When NZP-type calcium zirconium phosphate is calculated with r2SCAN, the percent a-axis strain at 1% volumetric strain is 0.33 and the percentage lattice strain Δc/c at 1% volume dilatation is 0.34.
When Cs3Ba4C3O9F5 (space group P63mc, No. 186) is calculated with r2SCAN, the percent a-axis strain at 1% volumetric strain is 0.38 and the percentage lattice strain Δc/c at 1% volume dilatation is 0.23.
We ran r2SCAN+rVV10 on BiAgCa (space group P63/mmc, No. 194) and found that its percent a-axis strain at 1% volumetric strain is 0.16 and its percentage lattice strain Δc/c at 1% volume dilatation is 0.68.
When ZnPdHo (space group P-62m, No. 189) is calculated with r2SCAN, the percent a-axis strain at 1% volumetric strain is 0.30 and the percentage lattice strain Δc/c at 1% volume dilatation is 0.40.
We ran r2SCAN on CdCu2SiSe3S (space group Cm, No. 8) and found that its percent a-axis strain at 1% volumetric strain is 0.30, its percent change in lattice parameter b per 1% change in volume is 0.28 and its percentage lattice strain Δc/c at 1% volume dilatation is 0.37.
We ran r2SCAN on La3NS3 (space group Pnma) and found that its percent a-axis strain at 1% volumetric strain is 0.66, its percent change in lattice parameter b per 1% change in volume is -0.02 and its percentage lattice strain Δc/c at 1% volume dilatation is 0.36.
We ran r2SCAN on RuP (space group Pnma) and found that its percent a-axis strain at 1% volumetric strain is 0.32, its percent change in lattice parameter b per 1% change in volume is 0.42 and its percentage lattice strain Δc/c at 1% volume dilatation is 0.26.
We ran r2SCAN on Al3Y2Si2 (space group C2/m, No. 12) and found that its percent a-axis strain at 1% volumetric strain is 0.34, its percent change in lattice parameter b per 1% change in volume is 0.29 and its percentage lattice strain Δc/c at 1% volume dilatation is 0.38.
When SnPbS3 (space group Pnma, No. 62) is calculated with r2SCAN+rVV10, the percent a-axis strain at 1% volumetric strain is 0.60, the percent change in lattice parameter b per 1% change in volume is 0.13 and the percentage lattice strain Δc/c at 1% volume dilatation is 0.27.
When Ba3Sc4O9 (space group R-3m) is calculated with r2SCAN, the percent a-axis strain at 1% volumetric strain is 0.34 and the percentage lattice strain Δc/c at 1% volume dilatation is 0.32.
When hexagonal barium bromide (space group P-62m, No. 189) is calculated with r2SCAN+rVV10, the percent a-axis strain at 1% volumetric strain is 0.29 and the percentage lattice strain Δc/c at 1% volume dilatation is 0.43.
We ran r2SCAN+rVV10 on kalicinite (potassium bicarbonate) and found that its percent a-axis strain at 1% volumetric strain is 0.33, its percent change in lattice parameter b per 1% change in volume is 0.26 and its percentage lattice strain Δc/c at 1% volume dilatation is 0.25.
When MnBiO4 (space group I41/amd, No. 141) is calculated with r2SCAN+U (remark: In frozen waves, with the same functional and other k-points, the mode nearest to the one at 39i cm⁻¹ lies at 25i, so that frequency is doubtful), the percent a-axis strain at 1% volumetric strain is 0.46 and the percentage lattice strain Δc/c at 1% volume dilatation is 0.09.
We ran r2SCAN on barium fluorosilicate (space group R-3m, No. 166) and found that its percent a-axis strain at 1% volumetric strain is 0.35 and its percentage lattice strain Δc/c at 1% volume dilatation is 0.30.
We ran r2SCAN on Sc4Sr3O9 (space group R3, No. 146) and found that its percent a-axis strain at 1% volumetric strain is 0.32 and its percentage lattice strain Δc/c at 1% volume dilatation is 0.36.
When Bi6SeO12 (space group R-3) is calculated with r2SCAN, the percent a-axis strain at 1% volumetric strain is 0.45 and the percentage lattice strain Δc/c at 1% volume dilatation is 0.09.